Computed values

formula, space group, case, theory, remark, result
Ir(111) with no preadsorbed species, -, "band of the antisymmetric C-H stretch of CH3 bonded to C (4 modes per cell) at the reacting site after the step ZnEt* → Zn* + Et* (earlier: ZnEt2 dissociates at its bond to Et), 1.0 nm² supercell", DFT-PBEsol, not checked against measurements; the product may have lower forms, out-of-plane IR intensity per cell 30 km/mol
monoclinic ZrO2, P21/c, "Cl on O's site next to La on Zr's site, charge +1, spin 1/2, on the O site with 3 Zr at a mean 2.09 Å, about C1 symmetry, nucleus: Zr with 7 O at 2.06 to 2.26 Å, 2.26 Å from the atom with the most spin", DFT-HSE06, this charge is never the stable one; the isotropic part is numerically unsure by about 3 MHz; the isotropic part lacks core polarization, isotropic ⁹¹Zr HFCC 6.99 MHz
WC, P-6m2, "Ge on W's site, rich limits set by the pure elements or spontaneous vacancies, ignoring other compounds", RPBE on r2SCAN geometries, not checked against measurements, heat of solution of bulk germanium at the W-rich limit 5.35 eV; heat of solution of bulk germanium at the C-rich limit 4.95 eV
interstitial O near the interface of Al2O3 on cation-terminated In0.5Ga0.5As(001), -, "3.0 Å into the In0.5Ga0.5As from interface 2, the lower cation-terminated (001) face of In0.5Ga0.5As against Al2O3, bonded to 1 As + 1 Ga at charge 0, bonded to 2 Al + 1 Ga at charge -2", HISS, one site in one model; one charge is only metastable; its depth differs with its charge; the same calculation in HSE06 missed its lab check, energy of the 0/-2 transition level relative to the valence-band edge of In₀.₅Ga₀.₅As 1.12 eV
A-La₂O₃, -, "copper substitutional on lanthanum (CuLa), charge +1, spin 1/2, about C1 symmetry, nucleus: La with 7 O at 2.26 to 2.80 Å, 2.75 Å from the atom with the most spin", r2SCAN on HSE06 geometries, "a lower, rearranged state exists", net spin within the atom's Voronoi cell -0.006 electrons
amorphous gallium-zinc oxide (1:1 Ga:Zn), -, "Ga atom (neighbours O at 1.85, 1.89 and 1.93 Å; H at 2.03 Å; nearest metal Zn at 2.95 Å; 1.92 Å from the defect) with the most spin in its sphere at an O vacancy holding one H (charge 0; as H on metal; the missing O was bonded to 3 Ga; nearest metals Ga at 1.9 Å, Ga at 2.0 Å, Ga at 2.4 Å, Zn at 2.9 Å and Zn at 3.4 Å)", HSE06 on r2SCAN geometries, not checked against measurements; a learned potential made the glass; it may ionize in a larger cell; this method's Ga and In couplings were 30 to 70% too small in two measured radicals; the isotropic part lacks core polarization; this form is never the stable one in HSE06, ⁶⁹Ga isotropic hyperfine coupling constant 3526 MHz; smallest-magnitude principal component of the ⁶⁹Ga HFC tensor 3466 MHz; principal ⁶⁹Ga HFCC (middle in magnitude) 3467 MHz; ⁶⁹Ga hyperfine coupling Azz (largest-magnitude principal value) 3646 MHz
"zinc-blende ZnS(110), with one H2S for each top Zn, a third of them split into SH and H", -, "recoil ejection of H2S from the surface, single trajectory, recoil energy 0.8605 eV, whole H₂S group kicked along the outward surface normal, 1 S–Zn bond to the surface, group's S atom 0.76 Å below the topmost atom, 1.22 nm² cell, 0 K", r2SCAN molecular dynamics, -, F_restoring on H₂S at t = 24.99 fs 0.55 eV/Å; F_restoring on H₂S at t = 53.59 fs 0.43 eV/Å; F_restoring on H₂S at t = 90.99 fs 0.25 eV/Å; F_restoring on H₂S at t = 137.19 fs 0.13 eV/Å; F_restoring on H₂S at t = 194.39 fs 0.03 eV/Å
cubic Y2O3, Ia-3, "Al on Y's site next to interstitial O, in its lowest form at each charge", DD-r2SCAN, not checked against measurements, "minimum eigenvalue of the elastic dipole tensor P(q = +2), electron chemical potential at the VBM (positive for a defect that expands the host) -10.0 eV; elastic dipole tensor, middle principal component, q = +2, EF at VBM, positive if the defect expands the lattice -5.8 eV; maximum eigenvalue of the elastic dipole tensor Pij for q = +2 and EF = E_VBM (positive = expansive) 3.8 eV"
an intermediate of the gas-phase ligand exchange Pt(CH3)2(cod) + SiH(CH3)3 → PtH(CH3)(cod) + Si(CH3)4, -, "singlet, whose only reacting bonds are the old Pt-C and the new Pt-H; cod: 1,5-cyclooctadiene", ωB97X-D3(BJ), -, length of the Pt–C bond that is cleaved in the reaction 2.16 Å; Mayer bond order (MBO) of the Pt–C bond cleaved during the reaction 0.86; length of the Si–H bond that is cleaved in the reaction 2.69 Å; Mayer bond order (MBO) of the Si–H bond cleaved during the reaction 0.05; Pt–H distance (bond formed in the reaction) 1.61 Å; MBO(Pt–H) for the bond formed during the reaction 0.76
Cu, "Fm3̄m, cubic", "cleavage along a (100) plane doped with Zr at Cu sites, 3.92 Zr atoms/nm² (1 per 4 primitive surface cells), charge-neutral supercell, cleaved between atomic layers 1.79 Å apart", PBEsol on rescaled r2SCAN geometries, the same calculation in r2SCAN missed its lab check, "change in relaxed ideal work of fracture per Zr atom (energy at the new surface minus that in the bulk, negative if embrittling) -0.46 eV; relative change in relaxed W_sep vs. the pure crystal -8.0 %"
Au adatom on free-standing monolayer WSi₂N₄, -, -, DFT-HSE06, "such sites, shapes and spins missed their lab check", "spin magnetic moment per supercell, charge state +1 0.0 μ_B; nearest-neighbor Au–N distance in charge state +1 2.09 Å; vertical height of Au above the outermost atomic layer of the monolayer, charge state +1 2.14 Å; atomic charge of Au by Bader partitioning, total charge +1 0.48 e; spin magnetic moment per supercell, charge state 0 1 μ_B; nearest-neighbor Au–N distance in charge state 0 2.60 Å"
"initially bare Ge(100), with buckled dimers (p(2×2)), then modified (added HCl: 4.7 per nm²)", -, "recoil ejection of Cl from the surface, kick along the outward normal to the Cl atom, which has 1 Cl-Ge bond to the surface and is outermost, 1.28 nm² cell at 0 K", r2SCAN+rVV10 on r2SCAN geometries, the same calculation in r2SCAN missed its lab check on differences between elements' cohesive energies, vertical dissociation energy for removing a neutral chlorine atom at fixed geometry 3.80 eV
Ni(Me-amd)2 adsorbed on Al/Ni-terminated NiAl(110) precovered with 5.5 C2H5 per nm², -, "1.64 nm² cell, Me-amd: N,N'-dimethylacetamidinate", rev-vdW-DF2, "a rough estimate, and no saddle", "energy barrier for the molecule to penetrate the adlayer, relative to the gas phase 1.09 eV"
amorphous In-Ga-Zn-O (In:Ga:Zn = 1:3:2), -, O atom (of those within 4 Å) whose 1s level changes most at an O vacancy (charge 0), LAK with a full core hole on r2SCAN geometries, such values missed their lab check; a learned potential made the glass; some sites include a lasting rearrangement of the glass, "1σ scatter of the O K-edge XAS center-of-gravity shift over 32 sites 0.21 eV; shift in the centre of gravity of the O K-edge absorption with respect to the same atom in the absence of the defect, mean across the 10 sites with 2 Ga and 1 Zn bonded neighbours 0.11 eV; shift in the centre of gravity of the O K-edge absorption with respect to the same atom in the absence of the defect, mean across the 5 sites with 1 Ga and 3 Zn bonded neighbours 0.06 eV; centroid shift of the O K-edge X-ray absorption, same atom with versus without the defect, mean over 4 sites bonded to 1 In, 2 Ga and 1 Zn -0.05 eV; centroid shift of the O K-edge X-ray absorption, same atom with versus without the defect, mean over 3 sites bonded to 1 In, 1 Ga and 1 Zn 0.09 eV"
"H-transfer step from adsorbed BH₃ to the Rh(100) surface, BH₃* → BH₂* + H*", -, -, rev-vdW-DF2, -, B-H bond length in the transition state (breaking bond) 1.75 Å; magnitude of the imaginary frequency at the transition state in the rigid-slab approximation 459 cm^-1; net Bader charge of the adsorbate at the transition state 0.01 e; ZPE difference between transition state and initial state -0.06 eV
reaction 5 Mo(N(CH₃)₂)4(g) + 3 SiH₃CH₃(g) → Mo₅Si₃(s) + 20 CH₃NCH₂(g) + 13 H₂(g) + 3 CH₄(g), -, -, CCSD(T) with measured sublimation enthalpies and rev-vdW-DF2's formation energy of the solid, -, "change in enthalpy on reaction, ΔH, at 298 K 5.33 eV"